{"compound": "Cu6TaVSe8", "space_group": "P-4m2, No. 115", "system": "+2% biaxial strain in the (001) plane, other dimensions held", "method": "DFT-PBEsol", "hole mass (harmonic mean over directions) [m_e]": 0.599, "energy relative to the unstrained cell [meV/atom]": 4.784, "mean in-plane stress, positive in tension [GPa]": 1.852}
{"compound": "double perovskite MgLa2TiO6", "method": "DFT-PBEsol", "remark": "doubtful", "hole mass (harmonic mean over directions) [m_e]": 1.278}
{"compound": "Na2PdC2", "space_group": "P-3m1, No. 164", "system": "at 10 GPa", "method": "DFT-PBEsol", "hole mass (harmonic mean over directions) [m_e]": 1.557}
{"compound": "GaAl2B3N6", "space_group": "P3m1, No. 156", "system": "+4.5% shear strain between [11-20] and [1-100]", "method": "WC", "hole mass (harmonic mean over directions) [m_e]": 0.723, "energy relative to the unstrained cell [meV/atom]": 7.168, "shear stress [GPa]": 5.916}
{"compound": "AgInPCl", "space_group": "P3m1, No. 156", "method": "revPBE", "hole mass (harmonic mean over directions) [m_e]": 0.204}
{"compound": "rock-salt NaI", "method": "DFT (LDA)", "hole mass (harmonic mean over directions) [m_e]": 0.666}
{"compound": "GeSiO4", "space_group": "F-43m, No. 216", "method": "DFT-PBEsol", "remark": "doubtful", "hole mass (harmonic mean over directions) [m_e]": 1.700}
{"compound": "LuOBiS2", "space_group": "P4/nmm, No. 129", "method": "PBE+D3(BJ)-ATM", "hole mass (harmonic mean over directions) [m_e]": 0.205}
{"compound": "GaAlP2", "space_group": "P3m1", "system": "at 1 GPa", "method": "DFT-PBE", "hole mass (harmonic mean over directions) [m_e]": 0.321}
{"compound": "Cu2PbO2", "space_group": "C2/c, No. 15", "system": "-0.75% biaxial strain in the (010) plane", "method": "DFT-r2SCAN", "remark": "doubtful", "hole mass (harmonic mean over directions) [m_e]": 1.404}
{"compound": "GaAlB3N5", "space_group": "R3m", "system": "+1.5% biaxial strain in the (11-20) plane", "method": "DFT-PBEsol", "hole mass (harmonic mean over directions) [m_e]": 0.912, "energy relative to the unstrained cell [meV/atom]": 6.571, "mean in-plane stress, positive in tension [GPa]": 8.942}
{"compound": "As3N5", "space_group": "Imm2, No. 44", "system": "+1.2% biaxial strain in the (100) plane", "method": "DFT-r2SCAN", "hole mass (harmonic mean over directions) [m_e]": 1.380, "energy relative to the unstrained cell [meV/atom]": 1.342, "mean in-plane stress, positive in tension [GPa]": 1.943}
{"compound": "HfSnO4", "space_group": "I41/a, No. 88", "system": "at 12 GPa", "method": "optB86b-vdW", "hole mass (harmonic mean over directions) [m_e]": 1.883}
{"compound": "Cs2HgSe2", "space_group": "Pbam, No. 55", "method": "DFT-r2SCAN", "hole mass (harmonic mean over directions) [m_e]": 2.887}
{"compound": "CdSn5O6", "space_group": "Cm, No. 8", "method": "DFT-PBE", "hole mass (harmonic mean over directions) [m_e]": 1.378}
{"compound": "CdMnTe2", "space_group": "Cm", "system": "+0.75% biaxial strain in the (001) plane", "method": "DFT-PBE", "remark": "doubtful", "hole mass (harmonic mean over directions) [m_e]": 0.327}
{"compound": "TaVO5", "space_group": "Cm, No. 8", "system": "+3% uniaxial strain along [100]", "method": "DFT-PBE", "hole mass (harmonic mean over directions) [m_e]": 2.460}
{"compound": "SnSi4C5", "space_group": "P3m1, No. 156", "method": "GFN1-xTB (tight binding)", "hole mass (harmonic mean over directions) [m_e]": 1.085, "shear modulus (Hill average) [GPa]": 121.4, "Young's modulus (Hill average) [GPa]": 302.7, "elastic constant C11 [GPa]": 398.7, "elastic constant C12 [GPa]": 123.0}
{"compound": "Ga4PAs3", "space_group": "Cm, No. 8", "method": "DFT-r2SCAN", "hole mass (harmonic mean over directions) [m_e]": 0.147}
{"compound": "CuMnO2", "space_group": "P-1, No. 2", "system": "at 3 GPa", "method": "DFT-PBE", "remark": "doubtful", "hole mass (harmonic mean over directions) [m_e]": 3.460}
{"compound": "CuAlSiSe4", "space_group": "I-4, No. 82", "method": "PW91+U", "hole mass (harmonic mean over directions) [m_e]": 0.434}
{"compound": "BaCaHf2O6", "space_group": "P4/mmm", "method": "DFT-PBEsol", "remark": "doubtful", "hole mass (harmonic mean over directions) [m_e]": 1.238}
{"compound": "LaAgTi2O6", "space_group": "P4/mmm", "method": "DFT-PBEsol", "remark": "doubtful", "hole mass (harmonic mean over directions) [m_e]": 1.518}
{"compound": "NaAg2NbS4", "space_group": "I-42m, No. 121", "method": "RPBE", "hole mass (harmonic mean over directions) [m_e]": 0.774}